We ran r²SCAN ΔSCF on r²SCAN+rVV10 geometries on an N atom (in C6H18HfMgN3O; bonded to 2 C, Hf and Mg) of the adsorbed product of the step Mg-O-H* + Hf(NMe2)4 → Mg-O-Hf(NMe2)3* + HNMe2 (earlier: MgCp2 binds at O-H and loses Cp as CpH, then H2O replaces the grafted group's Cp with OH, releasing CpH) on silanol-terminated SiO2 (α-cristobalite, (101) face) with 4.9 single ≡Si–OH sites per nm² (surface concentration Γ = 0.61 nm⁻²) (remark: not checked against measurements; the product may have lower forms) and found that its N 1s CLS vs. the N site with one Hf and 2 C as bonded neighbours in gas-phase TDMAHf is 0.97 eV, its N 1s BE shift due to initial-state effects, relative to N with bonds to 2 C and Hf in Hf(NMe2)4 vapor is 1.31 eV and its final-state relaxation part of the N 1s chemical shift relative to N bonded to 2 C and one Hf in an isolated Hf(NMe2)4 molecule is -0.34 eV.

When a vacancy–Ge defect pair (Va_N–Ge_Si) in beta-N4Si3 (P6_3/m) (charge -1, on the N site with 3 Si at 1.73 to 1.74 Å, atom: N with 2 Si at 1.69 to 1.70 Å and 1 Ge at 1.89 Å, 1.9 Å from the defect) is calculated with r²SCAN ΔSCF (remark: such values missed their lab check), the ΔE_B(N 1s) relative to the same site in the perfect lattice is -1.09 eV, the N 1s XPS chemical shift vs. the mean of all nitrogen sites in the defect-free crystal is -1.39 eV, the N 1s BE shift due to initial-state effects, relative to the same lattice site in the pristine bulk is -0.75 eV and the final-state term of the N 1s CLS (referenced to the equivalent site in the defect-free bulk) is -0.34 eV.